{"formula": "Ag₂CuAl", "sg": "P2/m", "case": "neutral copper vacancy, relative to the pure elements, supercell of 32 atoms", "xc": "PET-OMat-S (machine-learned potential)", "defect formation energy [eV]": 0.57}
{"formula": "Pb2SeTe", "sg": "Pmm2", "case": "neutral Te interstitial, 32-atom cell, from the pure elements", "xc": "LDA", "defect formation energy [eV]": 1.81}
{"formula": "Sn₃Si₃N₈", "sg": "C2", "case": "neutral tin vacancy (site 2 of 2), relative to the pure elements, supercell of 28 atoms", "xc": "LDA", "remark": "doubtful: it includes the strain energy of another functional's geometry", "defect formation energy [eV]": 8.74}
{"formula": "La₂PTe", "sg": "R3̄m", "case": "neutral phosphorus vacancy, relative to the pure elements, supercell of 28 atoms", "xc": "r²SCAN", "defect formation energy [eV]": 4.51}